## a-Al0.78Si0.22O1.424N0.124
r2SCAN meta-GGA results
remark: a learned potential made the glass
static relative permittivity ε_r: 7.574

## amorphous 48.8In2O3-40SiO2-11.2Ga2O3 (mol%)
r2SCAN meta-GGA results
remark: a learned potential made the glass
static relative permittivity ε_r: 12.194

## amorphous 65.3La2O3-34.7MgO (mol%)
r2SCAN meta-GGA results
remark: a learned potential made the glass
static relative permittivity ε_r: 23.612

## amorphous 87GeO2-13SiO2 (mol%)
r2SCAN meta-GGA results
remark: a learned potential made the glass
static relative permittivity ε_r: 5.192

## a-Ge39Se40Te21
r2SCAN meta-GGA results
remark: a learned potential made the glass
static relative permittivity ε_r: 14.859

## a-Hf0.6Y0.22Al0.18O1.309N0.327
r2SCAN meta-GGA results
remark: a learned potential made the glass
static relative permittivity ε_r: 17.943

## amorphous As34In9Se57
r2SCAN meta-GGA results
remark: a learned potential made the glass
static relative permittivity ε_r: 13.998

## amorphous 44.9Al2O3-40.6SiO2-14.5ZrO2 (mol%)
r2SCAN meta-GGA results
remark: a learned potential made the glass
static relative permittivity ε_r: 8.405

## amorphous Ti56Si21Zr17Ge6 oxide
r2SCAN meta-GGA results
remark: a learned potential made the glass
static relative permittivity ε_r: 18.730

## amorphous 27.6Al2O3-50.7SiO2-21.6La2O3 (mol%)
r2SCAN meta-GGA results
remark: a learned potential made the glass
static relative permittivity ε_r: 11.242

## a-Si0.77Ca0.23O0.294N0.984
r2SCAN meta-GGA results
remark: a learned potential made the glass
static relative permittivity ε_r: 10.497

## a-Si0.88Zr0.12O0.24N1.173
r2SCAN meta-GGA results
remark: a learned potential made the glass
static relative permittivity ε_r: 10.051

## a-Si81N19 (density 2.563 g/cm³)
r2SCAN meta-GGA results
remark: a learned potential made the glass
static relative permittivity ε_r: 16.000

## amorphous 52.3HfO2-34.1TiO2-13.6La2O3 (mol%)
r2SCAN meta-GGA results
remark: a learned potential made the glass
static relative permittivity ε_r: 22.829

## amorphous 59.9SiO2-19.8Al2O3-20.4CaO (mol%)
r2SCAN meta-GGA results
remark: a learned potential made the glass
static relative permittivity ε_r: 6.418

## amorphous 83HfO2-17Ta2O5 (mol%)
r2SCAN meta-GGA results
remark: a learned potential made the glass
static relative permittivity ε_r: 18.980

## a-Ge39Te39Se22
r2SCAN meta-GGA results
remark: a learned potential made the glass
static relative permittivity ε_r: 19.683

## amorphous Nb51Zn26Ti23 oxide
r2SCAN meta-GGA results
remark: a learned potential made the glass
static relative permittivity ε_r: 22.994

## amorphous 87.2HfO2-10.3SiO2-2.6Ta2O5 (mol%)
r2SCAN meta-GGA results
remark: a learned potential made the glass
static relative permittivity ε_r: 18.690

## amorphous Ta76Zr13Hf11 oxide
r2SCAN meta-GGA results
remark: a learned potential made the glass
static relative permittivity ε_r: 18.135

## a-As29Ge28Se43
r2SCAN meta-GGA results
remark: a learned potential made the glass
static relative permittivity ε_r: 12.846

## amorphous Si59Al32Zr9 oxynitride with 32% N
r2SCAN meta-GGA results
remark: a learned potential made the glass
static relative permittivity ε_r: 7.965

## amorphous Sn51Al30Si19 oxide
r2SCAN meta-GGA results
remark: a learned potential made the glass
static relative permittivity ε_r: 13.124

## amorphous 34.2Al2O3-38.9ZrO2-26.8HfO2 (mol%)
r2SCAN meta-GGA results
remark: a learned potential made the glass
static relative permittivity ε_r: 15.159

## amorphous 78Ga2O3-15Al2O3-7In2O3 (mol%)
r2SCAN meta-GGA results
remark: a learned potential made the glass
static relative permittivity ε_r: 10.901

## amorphous 68In2O3-25Ga2O3-7Al2O3 (mol%)
r2SCAN meta-GGA results
remark: a learned potential made the glass
static relative permittivity ε_r: 14.946

## amorphous Ta68Al25Zr7 oxide
r2SCAN meta-GGA results
remark: a learned potential made the glass
static relative permittivity ε_r: 14.668

## amorphous 68HfO2-32SrO (mol%)
r2SCAN meta-GGA results
remark: a learned potential made the glass
static relative permittivity ε_r: 15.787

## amorphous 77HfO2-12TiO2-11SiO2 (mol%)
r2SCAN meta-GGA results
remark: a learned potential made the glass
static relative permittivity ε_r: 17.569

## amorphous 70.9In2O3-17.1SnO2-12SiO2 (mol%)
r2SCAN meta-GGA results
remark: a learned potential made the glass
static relative permittivity ε_r: 15.076

## amorphous In75Zn25 oxide
r2SCAN meta-GGA results
remark: a learned potential made the glass
static relative permittivity ε_r: 15.712

## amorphous Ta62Hf38 oxide
r2SCAN meta-GGA results
remark: a learned potential made the glass
static relative permittivity ε_r: 17.964